We ran r²SCAN+rVV10 on wurtzite AlN with In on 12.5% of the cation sites and Y on 12.5% of the cation sites (stress-free, one quasi-random Al36In6Y6N48 cell, uniform polarization reversal through the layered hexagonal structure) (remark: this method missed its lab check; real films switch at far lower fields) and found that its intrinsic coercive field from the path's steepest slope (forward) is 29.3 MV/cm and its intrinsic coercive field from the path's steepest slope (backward) is 29.1 MV/cm.
When AlN (wurtzite), Zn content 8.33% and Hf content 8.33% of cation sites ((0001) film at -1% biaxial strain, one quasi-random Al40Zn4Hf4N48 cell, uniform polarization reversal through the layered hexagonal structure) is calculated with DFT-PBEsol (remark: the same calculation in r2SCAN+rVV10 missed its lab check; real films switch at far lower fields), the intrinsic coercive field from the path's steepest slope (forward) is 32.6 MV/cm and the intrinsic coercive field from the path's steepest slope (backward) is 32.5 MV/cm.
We ran DFT (r2SCAN) on polar orthorhombic (Pca21) ZrO2 with Zn on 3.12% of the cation sites and Mo on 3.12% of the cation sites (stress-free, one quasi-random Zr30ZnMoO64 cell, uniform polarization reversal with oxygen crossing the cation planes, through Pbcm) (remark: the same calculation in r2SCAN+rVV10 missed its lab check; real films switch at far lower fields) and found that its intrinsic coercive field from the path's steepest slope (forward) is 14.2 MV/cm and its intrinsic coercive field from the path's steepest slope (backward) is 13.9 MV/cm.
We ran DFT-PBEsol on polar orthorhombic (Pca21) HfO2 with Ce on 12.5% of the cation sites ((001) film at -2% biaxial strain, one quasi-random Hf28Ce4O64 cell, uniform polarization reversal through the tetragonal structure) (remark: the same calculation in r2SCAN+rVV10 missed its lab check; real films switch at far lower fields) and found that its intrinsic coercive field from the path's steepest slope (forward) is 13.3 MV/cm and its intrinsic coercive field from the path's steepest slope (backward) is 12.6 MV/cm.
We ran DFT (LDA) on polar orthorhombic (Pca21) ZrO2 with Si on 3.12% of the cation sites and Sn on 3.12% of the cation sites (stress-free, one quasi-random Zr30SiSnO64 cell, uniform polarization reversal through the tetragonal structure) (remark: the same calculation in r2SCAN+rVV10 missed its lab check; real films switch at far lower fields) and found that its intrinsic coercive field from the path's steepest slope (forward) is 9.9 MV/cm and its intrinsic coercive field from the path's steepest slope (backward) is 10.2 MV/cm.
We ran DFT-PBEsol on polar orthorhombic (Pca21) HfO2 with Y on 6.25% of the cation sites and V on 6.25% of the cation sites (stress-free, one quasi-random Hf28Y2V2O64 cell, uniform polarization reversal through the tetragonal structure) (remark: the same calculation in r2SCAN+rVV10 missed its lab check; the tetragonal structure is distorted; real films switch at far lower fields) and found that its intrinsic coercive field from the path's steepest slope (forward) is 9.4 MV/cm and its intrinsic coercive field from the path's steepest slope (backward) is 11.5 MV/cm.
We ran DFT (r2SCAN) on HfO2:Y (Pca2₁, 6.25% cation-site substitution, 1.56% of O sites vacant for charge balance) ((111) film at -1% biaxial strain, one quasi-random Hf30Y2O63 cell, uniform polarization reversal with oxygen crossing the cation planes, through Pbcm) (remark: the same calculation in r2SCAN+rVV10 missed its lab check; real films switch at far lower fields) and found that its intrinsic coercive field from the path's steepest slope (forward) is 18.9 MV/cm and its intrinsic coercive field from the path's steepest slope (backward) is 18.6 MV/cm.
When GaN (wurtzite), Mg content 16.7% and Ti content 16.7% of cation sites ((0001) film at 0% biaxial strain, one quasi-random Ga32Mg8Ti8N48 cell, uniform polarization reversal through the layered hexagonal structure) is calculated with DFT-PBEsol (remark: the same calculation in r2SCAN+rVV10 missed its lab check; real films switch at far lower fields), the intrinsic coercive field from the path's steepest slope (forward) is 26.8 MV/cm and the intrinsic coercive field from the path's steepest slope (backward) is 27.0 MV/cm.